With DFT-r2SCAN, we obtain for an O atom (bonded to 3 Ga and 1 Zn; 2.61 Å from the defect) at an O vacancy (charge 0; the missing O was bonded to 2 Ga and 1 Zn; nearest metals Ga at 1.6 Å, Zn at 1.7 Å, Ga at 2.2 Å, Ga at 2.6 Å and In at 3.3 Å) in a-In–Ga–Zn–O with cation ratio In:Ga:Zn = 1:4:1 (remark: such values missed their lab check; a learned potential made the glass) an oxygen-17 quadrupolar coupling C_Q of -2.91 MHz and an electric-field-gradient (EFG) asymmetry η of 0.82.

Calculations on Ge diffusing interstitially in Mo<sub>2</sub>N [No. 141] with RPBE on r²SCAN geometries (remark: not checked against measurements; the host's order may not be its lowest; the perfect host can distort, which makes this less sure; a lower, disordered structure isn't counted) yield a migration energy in the (001) plane of 1.93 eV, an activation energy for migration in three dimensions of 2.36 eV and a highest saddle-point energy along the Ge diffusion path relative to bulk Ge of 5.70 eV.

With DFT-r2SCAN, we obtain for an O atom (bonded to 1 In and 3 Zn; 3.05 Å from the defect) at an O vacancy (charge 0; the missing O was bonded to 2 In and 1 Zn; nearest metals In at 1.6 Å, Zn at 1.6 Å, In at 2.1 Å, Zn at 2.9 Å and Zn at 3.2 Å) in amorphous In-Zn oxide (In:Zn = 1:2) (remark: not checked against measurements; a learned potential made the glass; with the core hole its sign may differ) an initial-state O 1s core-level binding energy shift relative to the O average in the defect-free film of 0.24 eV and an O 1s binding energy shift without final-state effects, relative to the same atom in the absence of the defect of 0.06 eV.

With HSE06 on r²SCAN+rVV10 geometries, we obtain for zinc blende GaN with Ca on 16.7% of the cation sites and Sn on 16.7% of the cation sites (stress-free, one quasi-random Ga32Ca8Sn8N48 cell) (remark: not checked against measurements) an E − E<sub>wz</sub> of 27.0 meV per formula unit.

With DFT-PBEsol, we obtain for a 3-atom In cluster on hydroxylated monoclinic HfO<sub>2</sub>(-111), with 2.3 terminal OH and 2.3 bridging OH per nm² (unreacted with the surface) (remark: the same calculation in r2SCAN+rVV10 missed its lab check) a total energy difference, heaped or upright configuration minus flat-lying configuration of 0.22 eV.

Calculations on C<sub>i</sub> in Zn<sub>4</sub>SeS<sub>3</sub> [No. 215] (an ordered alloy) with DD-RSH-CAM (remark: a lower state may be missing; a charge may not be stable; this method missed its lab check) yield a maximum stable charge state of 4 e and a lowest value of q among the stable charge states of -2 e.

With RPBE, we obtain for H<sub>i</sub>-V<sub>W</sub> in 2H-WS<sub>2</sub> [No. 194] (2H polytype, at the measured lattice, charge -1, Cs symmetry) (remark: the ground state's spin is unsure) a H-S bond distance at the defect site of 1.361 Å.

Calculations on a dangling bond on a Ga atom bonded to three N, with Br added, near the interface of Si<sub>3</sub>N<sub>4</sub> on the polar orientations of GaN (0.6 Å into the GaN from interface 1, the Ga face, (0001), of GaN against Si3N4) with DFT-HSE06 (remark: one site in one model; the passivant also bonds to other atoms) yield a spin-only total magnetic moment of the supercell, charge state 0 of 0.00 μB, a distance from the Br atom to its nearest bonded neighbor, Ga, in the 0 charge state of 2.275 Å and an intrinsic atomic orbital (IAO) partial charge of Br in charge state 0 of -0.02 e.